Calculated properties

Crystal & Symmetry & Case & Theory & Remark & Result & observed \\
\hline
SiGe$_2$N$_4$ & P2$_1$/m, no. 11 & - & MACE-MPA-0 (machine-learned potential) & - & cell volume per atom 11.9 Å^3/atom & - \\
HfSnN2F2 & P-4m2 & - & PBE & - & calculated electronic band gap 1.66 eV & - \\
CdHgSTe & Pmm2, no. 25 & - & Stillinger-Weber (force field) & without LO-TO splitting & highest phonon wavenumber at q = 0 (without LO–TO splitting) 348 cm^-1 & - \\
TiMoCo4 & F-43m & - & PBEsol & - & formation energy per atom -0.15 eV per atom & - \\
KCs$_3$BrICl$_2$ & P4/mmm, no. 123 & - & HSE06@PBE & - & calculated min. direct gap 5.120 eV & - \\
Zr$_2$Ta$_3$C$_5$ & C2/m, no. 12 & - & PBEsol & - & unit-cell edge length a 10.61 Å; b lattice parameter 3.201 Å; c-axis lattice parameter 7.851 Å; D$_{calc}$ 11.25 g/cm^3; avg. NN distance r$_{NN}$ 2.238 Å; conventional unit cell angle β 119.6 ° & - \\
h-BN & P63/mmc & - & LDA & - & formation energy per atom -1.51 eV per atom & formation enthalpy = -254.4 kJ/mol (hexagonal, 298 K) \\
Ge$_3$Si$_5$ & Amm2, no. 38 & uniaxially strained by -0.8% along [010] & GFN1-xTB (tight binding) & - & strain energy per atom 0.523 meV per atom; uniaxial stress (tension positive) -0.906 GPa & - \\
YScAlN$_3$ & P3m1, no. 156 & -2.4% isotropic strain within the (10$\bar{1}$0) plane & PET-MAD-S 1.6 (machine-learned potential) & - & strain energy per atom 16.68 meV per atom; mean in-plane stress σ$_∥$ (positive = tensile) -10.31 GPa & - \\
HgZnS$_2$ & P3m1, no. 156 & -1.6% isotropic strain within the (0001) plane & Stillinger-Weber (force field) & - & strain energy per atom 4.782 meV per atom; mean in-plane stress σ$_∥$ (positive = tensile) -2.102 GPa & - \\
VNbCN & P3m1 & -1.5% biaxial strain in the (0001) plane & r²SCAN & - & unit-cell edge length a 2.895 Å; c-axis lattice parameter 5.310 Å; D$_{calc}$ 7.318 g/cm^3; avg. NN distance r$_{NN}$ 2.101 Å; shortest C–neighbor distance in the first coordination shell 2.059 Å; longest C bond length in the first coordination shell 2.174 Å & - \\
InGaSSe & P$\bar{6}$m2, no. 187 & - & r²SCAN+D3(BJ) & - & formation energy per atom -0.72 eV per atom & - \\